DFT results

With hybrid DFT (HSE06), we obtain for Mg₂TiSnO₆ (R3) a clamped-ion dielectric permittivity ε(∞) of 4.03, a refractive index (RI) of 2.01, a refractive index anisotropy (Δn) of 0.022, a below-bandgap Fresnel reflectance of 0.112 and an electronic polarizability of 12.7 Å³ per formula unit.
With hybrid DFT (HSE06), we obtain for LiBrO₄·H₂O (C2/c) a clamped-ion dielectric permittivity ε(∞) of 2.44, a refractive index (RI) of 1.56, a refractive index anisotropy (Δn) of 0.028, a below-bandgap Fresnel reflectance of 0.048 and an electronic polarizability of 7.58 Å³ per formula unit.
With DFT (r2SCAN), we obtain for AgBi₂Se₃F (P2₁/m) a clamped-ion dielectric permittivity ε(∞) of 14.1, a refractive index (RI) of 3.75, a refractive index anisotropy (Δn) of 0.837, a below-bandgap Fresnel reflectance of 0.335, an electronic polarizability of 33.6 Å³ per formula unit and a highest LO frequency of the IR-active modes of 260 cm^-1.
Calculations on Al₂SnTe (I4̄2d) with r²SCAN and r²SCAN+rVV10 yield a clamped-ion dielectric permittivity ε(∞) of 11.4, an ionic dielectric constant ε_ion of 2.02, a refractive index (RI) of 3.37, a refractive index anisotropy (Δn) of 0.042, a below-bandgap Fresnel reflectance of 0.295 and an electronic polarizability of 22.2 Å³ per formula unit.